First-principles data

According to r²SCAN, silver diffusing by the vacancy mechanism in Pd<sub>2</sub>Si (P-62m, #189) (Pd-site substitutional–vacancy pair, vacancy also on the Pd site) (remark: not checked against measurements; activation energies built on it missed their lab check) has a migration barrier (in all three dimensions) of 1.22 eV and a top of the highest hop in which the guest moves (above the lowest guest-vacancy pair) of 0.34 eV. According to HISS, copper at the silicon position (CuSi) in Si<sub>2</sub>N<sub>2</sub>O (Cmc2<sub>1</sub>, #36) (N↑ − N↓ equivalent to 1 μB at q = -2 and 0 μB at q = -3) (remark: such barriers missed their lab check, and real ones can be far lower) has a classical capture barrier from the configuration-coordinate curves (electron capture at charge -2) of 0.08 eV and a Marcus capture barrier (electron capture at charge -2) of 0.05 eV. According to RPBE//rev-vdW-DF2, the decomposition SiH<sub>3</sub>SiH<sub>2</sub>SiH<sub>2</sub>* → SiH<sub>3</sub>SiH<sub>2</sub>* + SiH<sub>2</sub>* on MoSi<sub>2</sub>(110) (tetragonal, Mo/Si-terminated) (remark: a bond is so stretched that an adsorbate may be little more than its pieces) has an activation barrier from the adsorbed reactant of 0.49 eV. According to HSE06, Rh on Zr's site in HfZrO4 (Cmmm) (with the pure elements as reservoirs) (remark: a hybrid suits this metal reservoir poorly; not checked against measurements) has a formation energy with Fermi level at valence band top (charge -2) of 14.87 eV and a formation energy with Fermi level at valence band top (charge -3) of 19.34 eV. At the r2SCAN ΔSCF level, an Al atom (bonded to 4 O at 1.78 to 1.90 Å and 1 Mo at 3.14 Å; 2.2 Å from the defect's centre; 2.4 Å into the amorphous Al2O3 from the electrode's outer plane) at an O vacancy (1.2 Å outside the electrode's outer plane) in a stack of amorphous Al<sub>2</sub>O<sub>3</sub> sandwiched between Mo(110) electrodes with 6.2 additional O atoms/nm² (remark: atoms' shifts narrowly missed their lab check; one small model of the interface; the stack has a lower, rebuilt form; the frozen core made Al's shifts 12% off in test molecules) shows a core-level Al 2p binding-energy shift (relative to the same atom without the defect) of -0.33 eV. According to ωB97M-V/SMD//B3LYP-D4, the aqueous cleavage of the Sn-O bond of SnF3-OSn(OH)3 (a cluster model of SnO2) by HCl (3 further explicit waters, etchant at 1 mol/L, its parts already together, a path on which the metal first binds the new group) (remark: this method missed its lab check; includes the metal's uptake of water; the metal may hold too few waters; forms with a further bridge, which can be much lower, were left out) has an electronic energy of the reactant complex relative to the separated reactants of -226.5 kJ/mol, an electronic energy of the first transition state relative to the separated reactants (Sn-Cl forms) of -195.0 kJ/mol, an electronic energy of the intermediate relative to the separated reactants (with the bond whole and a new group other than water on the metal) of -281.5 kJ/mol, an electronic energy of the second transition state relative to the separated reactants (Sn-O breaks) of -216.3 kJ/mol and an electronic energy of the product complex relative to the separated reactants of -244.8 kJ/mol. According to PBEsol on r2SCAN geometries, an added Rh atom in a-TeO<sub>2</sub> (charge +1, Fermi level at the gap centre, ⟨lowest-energy site⟩ averaged over the simulation cells) (remark: not checked against measurements; a learned potential made the glass) has a solution energy (against bulk Rh) of 0.98 eV and a solution energy (against a free Rh atom) of -5.69 eV. At the transition-state theory on PBEsol level, one adsorbed nickel atom at a step with a triangular microfacet (B type) on the (111) surface of platinum (remark: the same calculation in r2SCAN+rVV10 missed its lab check on barriers) shows a rate per path of descending the step by a hop (25 °C) of 100 s⁻¹, a rate per path of descending the step by a hop (100 °C) of 13000 s⁻¹, a rate per path of descending the step by a hop (250 °C) of 3.2e+06 s⁻¹ and a rate per path of descending the step by a hop (400 °C) of 7e+07 s⁻¹. According to ωB97M-V/SMD//B3LYP-D4, the aqueous cleavage of the Si-Si bond of SiF3-SiH2CH3 (a cluster model of carbon-doped silicon) by F⁻ (1 M etchant, 3 more waters treated explicitly, associative channel) (remark: this method missed its lab check) has an electronic energy of the first intermediate relative to the separated reactants (adduct) of -87.3 kJ/mol, an electronic energy of the second transition state relative to the separated reactants (Si-O forms) of -69.0 kJ/mol, an electronic energy of the second intermediate relative to the separated reactants (adduct) of -75.7 kJ/mol, an electronic energy of the third transition state relative to the separated reactants (Si-Si breaks and H transfer) of 19.4 kJ/mol and an electronic energy of the product complex relative to the separated reactants of -202.0 kJ/mol. According to DD-PBE0 on HSE06 geometries, Fe on Ga's site in beta-Ga2O3 (C2/m) (charge -1, spin 2, on the Ga site with 6 O at a mean 2.00 Å, about Cs symmetry, nucleus: Ga with 6 O at 1.95 to 2.10 Å, 3.11 Å from the atom with the most spin, mean of 2 alike) (remark: the isotropic part lacks core polarization) has an isotropic ⁶⁹Ga hyperfine coupling a of 2.76 MHz and an axial ⁶⁹Ga hyperfine coupling b (A∥ = a + 2b) of 0.60 MHz. According to harmonic transition-state theory on r2SCAN+rVV10//rev-vdW-DF2, the reaction CH3CHCH2* → CH2CHCH2* + H* on Ir(100) (remark: the same calculation in rev-vdW-DF2 missed its lab check on barriers) has a log10 of the forward rate constant in s⁻¹ (200 °C) of 10.7, a log10 of the forward rate constant in s⁻¹ (300 °C) of 11.0, a log10 of the forward rate constant in s⁻¹ (400 °C) of 11.2, a log10 of the backward rate constant in s⁻¹ (300 °C, per site at unit coverages) of 4.7 and a log10 of the reaction probability per collision from the gas (300 °C) of 0.0. At the r2SCAN ΔSCF on r2SCAN+rVV10 geometries level, an F atom (bonded to Si; accepting an H bond from N) of intact adsorbed SiF4 on aminated monoclinic HfO2(001), with 3.8 bridging NH2 and 3.8 bridging OH per nm² (coverage 0.95 per nm²) (remark: not checked against measurements; the surface is metastable, as it has a lower form) shows a core-level F 1s binding-energy shift (relative to F bonded to Si in gaseous SiF4) of -3.74 eV, an initial-state part of the F 1s shift (relative to F bonded to Si in gaseous SiF4) of -2.21 eV and a final-state (screening) part of the F 1s shift (relative to F bonded to Si in gaseous SiF4) of -1.53 eV. At the HISS level, the germanium–germanium complex (GeSi–GeSi) in β-Si<sub>3</sub>N<sub>4</sub> (total magnetization (μB): 1 for q = -1, 0 for q = -2, metastable minimum for q = -1) (remark: it has rearranged away from the named sites; one charge is never the lowest (negative U); such barriers missed their lab check, and real ones can be far lower) shows a classical capture barrier from the configuration-coordinate curves (electron capture at charge -1) of 0.14 eV, a Marcus capture barrier (electron capture at charge -1) of 0.28 eV and a Marcus capture barrier (hole capture at charge -2) of 0.94 eV. According to LDA, Pca2₁ ZrO<sub>2</sub> with 6.25% Nd on cation sites, compensated by vacancies on 1.56% of O sites ((001) layer strained biaxially by -2%, random alloy modelled by a single Zr<sub>30</sub>Nd<sub>2</sub>O<sub>63</sub> SQS, no domain walls, long axis as 1 and polarization direction as 3, fluorite taken as the nonpolar reference) (remark: not checked against measurements) has a piezoelectric constant d33,f of a clamped film (along its normal) of -4.08 pm/V. According to TASK on r2SCAN geometries, aluminum-doped Si<sub>3</sub>Ge (P-4m2) containing 1.9×10²⁰ cm⁻³ of substitutional Al_Si (0.521% of that sublattice) (ordered-alloy crystal, periodically repeated neutral dopant, C2v site next to 2 Si and 2 Ge, fixed undoped r2SCAN cell, no spin–orbit coupling) (remark: not checked against measurements; another form is close in energy, and other methods may prefer it) has a number of free holes per dopant of 1. According to LDA, a parallel bilayer of H-WTe2 on PtS2 sliding from AbC AbA to AbC BcB stacking (stacking notation starts at the bottom, capitals mark anions, common in-plane lattice imposed on the layers) (remark: not checked against measurements; the LDA lacks long-range dispersion) has an interlayer binding energy (in AbC BcB stacking) of 14.48 meV/Å².